Simulation summary

formula, space group, case, functional, remark, substitution energy [eV]
Zr5Sn3Si, P63/mcm, "Al substitutional on Si, 1 in 4", r2SCAN+D3(BJ), -, 1.06
γ2-Mn5Al8, R3m, "Co substituting for Mn (next to 6 Al and 6 Mn), 1 in 10", r2SCAN+rVV10, doubtful: it includes the strain energy of another functional's geometry, -0.20
Cu2InAlO4, Imm2, "Ge substituting for Al, 1 in 4", r²SCAN, -, 5.31
SrZn4Si3, P4/mmm, "Zr substitutional on Sr, 1 in 4", r2SCAN+SOC, -, 2.23
BaIrGe3, I4mm, "Sb substitutional on Ge (4-fold site), 1 in 15", optB88-vdW, doubtful: it includes the strain energy of another functional's geometry, 0.15
Cr2Rh, Fd-3m, "vanadium substitutional on Cr, 1 in 16", r²SCAN, -, -0.63
ScCo2ZnGe2, P-3m1, "Cd substitutional on Zn, 1 in 6", PBEsol, -, 1.25
HgZnC4N4Se4, I-4, "B substitutional on C, 1 in 8", r²SCAN, -, 0.70